First-principles data

We ran r2SCAN meta-GGA on Ag1 As1 Ge2 S6 in C2/c and found that its Pugh ratio (K/G) is 2.16, its speed of sound (longitudinal) is 3.73 km s⁻¹, its speed of sound (transverse waves) is 1.99 km s⁻¹, its average speed of sound is 2.23 km s⁻¹, its Debye temperature is 235 K and its lower limit of lattice thermal conductivity is 0.54 W/m·K.
We ran r2SCAN meta-GGA on La1 O4 Pd3 in Pm-3n (remark: metallic, and in good metals electrons carry most of the heat) and found that its Pugh ratio (K/G) is 4.01, its speed of sound (longitudinal) is 5.37 km s⁻¹, its speed of sound (transverse waves) is 2.33 km s⁻¹, its average speed of sound is 2.63 km s⁻¹, its Debye temperature is 333 K and its lower limit of lattice thermal conductivity is 1.0 W/m·K.
We ran r2SCAN meta-GGA on Fe1 Ga12 Tb4 in Im-3m (remark: metallic, and in good metals electrons carry most of the heat) and found that its Pugh ratio (K/G) is 1.50, its speed of sound (longitudinal) is 4.41 km s⁻¹, its speed of sound (transverse waves) is 2.62 km s⁻¹, its average speed of sound is 2.90 km s⁻¹, its Debye temperature is 327 K and its lower limit of lattice thermal conductivity is 0.77 W/m·K.
When Ba1 Ga5 Ir2 in Immm is calculated with r2SCAN meta-GGA (remark: metallic, and in good metals electrons carry most of the heat), the Pugh ratio (K/G) is 1.31, the speed of sound (longitudinal) is 3.24 km s⁻¹, the speed of sound (transverse waves) is 1.99 km s⁻¹, the average speed of sound is 2.20 km s⁻¹, the Debye temperature is 239 K and the lower limit of lattice thermal conductivity is 0.54 W/m·K.
When Bi1 In2 S6 Sc1 in P2_1/m is calculated with r²SCAN+rVV10, the Pugh ratio (K/G) is 1.99, the speed of sound (longitudinal) is 3.69 km s⁻¹, the speed of sound (transverse waves) is 2.03 km s⁻¹, the average speed of sound is 2.26 km s⁻¹, the Debye temperature is 231 K and the lower limit of lattice thermal conductivity is 0.51 W/m·K.
When Ga1 Pt3 in P4/mbm is calculated with r2SCAN meta-GGA (remark: metallic, and in good metals electrons carry most of the heat), the Pugh ratio (K/G) is 3.34, the speed of sound (longitudinal) is 4.25 km s⁻¹, the speed of sound (transverse waves) is 1.96 km s⁻¹, the average speed of sound is 2.21 km s⁻¹, the Debye temperature is 267 K and the lower limit of lattice thermal conductivity is 0.75 W/m·K.
When FeIr5 in Cm is calculated with r2SCAN meta-GGA (remark: metallic, and in good metals electrons carry most of the heat), the Pugh ratio (K/G) is 2.23, the speed of sound (longitudinal) is 5.11 km s⁻¹, the speed of sound (transverse waves) is 2.70 km s⁻¹, the average speed of sound is 3.02 km s⁻¹, the Debye temperature is 374 K and the lower limit of lattice thermal conductivity is 1.0 W/m·K.
We ran r2SCAN meta-GGA on Al1 Pt5 Zn4 in P4/mmm (remark: metallic, and in good metals electrons carry most of the heat) and found that its Pugh ratio (K/G) is 2.63, its speed of sound (longitudinal) is 4.48 km s⁻¹, its speed of sound (transverse waves) is 2.25 km s⁻¹, its average speed of sound is 2.53 km s⁻¹, its Debye temperature is 311 K and its lower limit of lattice thermal conductivity is 0.85 W/m·K.
When Th3Bi4 in I-43d is calculated with r²SCAN+rVV10, the Pugh ratio (K/G) is 1.87, the speed of sound (longitudinal) is 3.39 km s⁻¹, the speed of sound (transverse waves) is 1.90 km s⁻¹, the average speed of sound is 2.11 km s⁻¹, the Debye temperature is 199 K and the lower limit of lattice thermal conductivity is 0.40 W/m·K.
When Ni5AsSe2 in I4/mmm is calculated with r²SCAN+rVV10 (remark: metallic, and in good metals electrons carry most of the heat), the Pugh ratio (K/G) is 1.83, the speed of sound (longitudinal) is 3.55 km s⁻¹, the speed of sound (transverse waves) is 2.00 km s⁻¹, the average speed of sound is 2.22 km s⁻¹, the Debye temperature is 272 K and the lower limit of lattice thermal conductivity is 0.71 W/m·K.
When O4 Ti1 Zn2 in Imma is calculated with r2SCAN meta-GGA, the Pugh ratio (K/G) is 2.71, the speed of sound (longitudinal) is 7.03 km s⁻¹, the speed of sound (transverse waves) is 3.50 km s⁻¹, the average speed of sound is 3.92 km s⁻¹, the Debye temperature is 529 K and the lower limit of lattice thermal conductivity is 1.6 W/m·K.
We ran r2SCAN meta-GGA on Ni1 Pt1 Ta1 in Ama2 (remark: metallic, and in good metals electrons carry most of the heat) and found that its Pugh ratio (K/G) is 3.09, its speed of sound (longitudinal) is 4.65 km s⁻¹, its speed of sound (transverse waves) is 2.21 km s⁻¹, its average speed of sound is 2.49 km s⁻¹, its Debye temperature is 303 K and its lower limit of lattice thermal conductivity is 0.85 W/m·K.
When CuGa2O4 in I41/amd is calculated with r2SCAN meta-GGA, the Pugh ratio (K/G) is 2.55, the speed of sound (longitudinal) is 6.76 km s⁻¹, the speed of sound (transverse waves) is 3.43 km s⁻¹, the average speed of sound is 3.84 km s⁻¹, the Debye temperature is 528 K and the lower limit of lattice thermal conductivity is 1.6 W/m·K.
When Mg2 Mo1 N4 Sr1 in Pmn2_1 is calculated with r2SCAN meta-GGA, the Pugh ratio (K/G) is 2.38, the speed of sound (longitudinal) is 6.32 km s⁻¹, the speed of sound (transverse waves) is 3.28 km s⁻¹, the average speed of sound is 3.67 km s⁻¹, the Debye temperature is 447 K and the lower limit of lattice thermal conductivity is 1.2 W/m·K.
We ran r2SCAN meta-GGA on Au2 Ca5 Sb1 in I4/mcm (remark: metallic, and in good metals electrons carry most of the heat) and found that its Pugh ratio (K/G) is 2.00, its speed of sound (longitudinal) is 3.56 km s⁻¹, its speed of sound (transverse waves) is 1.95 km s⁻¹, its average speed of sound is 2.17 km s⁻¹, its Debye temperature is 211 K and its lower limit of lattice thermal conductivity is 0.44 W/m·K.
When C6 Cs2 Fe1 N6 Rb1 in P2_1/c is calculated with r2SCAN meta-GGA, the Pugh ratio (K/G) is 3.01, the speed of sound (longitudinal) is 2.89 km s⁻¹, the speed of sound (transverse waves) is 1.39 km s⁻¹, the average speed of sound is 1.56 km s⁻¹, the Debye temperature is 164 K and the lower limit of lattice thermal conductivity is 0.39 W/m·K.